Simulation summary

According to PET-OMAD-S (machine-learned potential), Zn2Sb2O7 (No. 12) has a bulk elastic modulus of 73 GPa.

According to r2SCAN-L, Co7Ag2Ru3 (No. 156) has a magnetic moment of 0.91 μB per atom.

At the DFT (PBEsol) level, V2MgO5 (No. 63) shows a computed band gap of 0.54 eV.

According to DFT (PBEsol), ordered Ba0.5Ca0.5TiO3 (No. 25) has a volume of 12.1 A^3/atom.